Computed values

Q: What does WC give for Li8Rh4AlGa3 (P-43m) (remark: doubtful: it includes the strain energy of another functional's geometry)?
A: The energy of mixing from Li2RhGa and Li2RhAl in the F-43m structure is -0.869 meV/atom.